Calculated properties

1. cubic NiAl in Pm-3m, no. 221, Ar(Al) center: DFT-PBEsol (remark: not checked against measurements) formation energy relative to that of Ar's most stable site (extreme Ni-rich limit, where a native defect costs no energy) 0.00 eV, formation energy relative to that of Ar's most stable site (extreme Al-rich limit, where a native defect costs no energy) 0.94 eV, formation energy relative to that of Ar's most stable site (chemical potentials midway between their two extremes) 0.00 eV